{"compound": "Rh2Pt2Ni3Al7", "space_group": "#123", "method": "HISS", "electronic density of states near the Fermi level (within about 0.4 eV) [states/eV per atom]": 0.245}
{"compound": "Cs2ScCl5", "space_group": "#123", "method": "PBEsol", "remark": "without LO-TO splitting", "maximum zone-center phonon frequency (no LO-TO splitting) [cm^-1]": 311}
{"compound": "FeIrNi6", "space_group": "P4/mmm", "method": "PET-OMat-S (machine-learned potential)", "minimum optical phonon frequency ω_min at the Γ point (imaginary modes negative) [cm^-1]": 119.6}
{"compound": "Ba3SSe2", "space_group": "#164", "system": "-1% (11-20) biaxial strain", "method": "MACE-MPA-0 (machine-learned potential)", "atomic volume [Å³ per atom]": 36}
{"compound": "PtNb2S6", "space_group": "#12", "system": "-2.4% (001) biaxial strain", "method": "r2SCAN+D3(BJ)", "electronic density of states near the Fermi level (within about 0.2 eV) [states/eV per atom]": 0.150, "energy difference ΔE with respect to the unstrained lattice [meV atom⁻¹]": 9.897, "⟨σ∥⟩ (tension positive) [GPa]": -3.377}
{"compound": "ZrAg6Al", "space_group": "#123", "method": "PBEsol", "enthalpy of formation [eV per atom]": 0.0}
{"compound": "Ti3Ni2AgAl15", "space_group": "#8", "method": "LDA", "theoretical band gap Eg [eV]": 0.0}
{"compound": "CaTiIrGa", "space_group": "#216", "method": "HSE06", "electron effective mass m* [m₀]": 0.92}